GGA-PBEsol run on Ba2LaTaO6 (space group C2/m), +0.5% uniaxial strain along [100] (remark: doubtful) finished: average electron effective mass = 0.73 m₀